Calculated properties

| formula | symmetry | functional | compression modulus [GPa] |
|---|---|---|---|
| rhombohedral CsBrI$_2$ | R$\bar{3}$m, rhombohedral | PBEsol | 9 |
| orthorhombic TiWRuAl$_3$ | Amm2, orthorhombic | SevenNet-0 (machine-learned potential) | 163 |
| tetragonal MgAg$_6$Al | P4/mmm, tetragonal | PBEsol | 107 |
| rhombohedral SnSbSe$_3$ | R$\bar{3}$, rhombohedral | rVV10 | 31 |
| tetragonal IrNiSi | P4$_2$/mmc, tetragonal | GAM | 211 |
| tetragonal CoAl$_4$ | I4/mmm, tetragonal | PET-OMAD-S (machine-learned potential) | 100 |
| tetragonal Ba$_3$NiO$_4$ | I4/mmm, tetragonal | PBEsol | 93 |
| triclinic Ge$_3$C$_5$ | P1, triclinic | r2SCAN | 140 |
| orthorhombic HgZn$_2$SeTe$_2$ | Imm2, orthorhombic | PET-OMAD-S+D3(BJ) (machine-learned potential) | 55 |
| Na2PbHgCl6 | R3 | PBEsol | 27 |
| orthorhombic YTeO | Cmce, orthorhombic | SevenNet-l3i5 (machine-learned potential) | 84 |
| Ba2Sr2AsSbI2 | P2/m | MACE-MPA-0 (machine-learned potential) | 20 |
| hexagonal Ni$_3$In$_2$Ge | P6/mmm, hexagonal | HISS | 132 |
| tetragonal HfTiAu | P4/nmm, tetragonal | PBEsol | 147 |
| tetragonal ScHfTaO$_6$ | P4$_2$nm, tetragonal | MACE-MPA-0+D3(BJ) (machine-learned potential) | 209 |
| SrPdH4 | Immm | vdW-DF2 | 36 |
| tetragonal TiMoRu$_3$Ni$_3$ | P4mm, tetragonal | PBEsol | 260 |
| triclinic Cs$_3$KGaI$_5$ | P1, triclinic | PBEsol | 10 |
| hexagonal BaAs | P$\bar{6}$2m, hexagonal | PBEsol | 37 |
| monoclinic K$_2$LaBiSe$_4$ | P2/m, monoclinic | PBEsol | 35 |
| CsK4CuO2Se | P4/mmm | MACE-MPA-0 (machine-learned potential) | 20 |
| trigonal Mo$_2$Al | P$\bar{3}$m1, trigonal | HSE06 | 225 |
| Hf3TiC4 | Pmmm | PET-OMAD-S (machine-learned potential) | 234 |
| Sr2MgZnN | P4/mmm | PBEsol | 46 |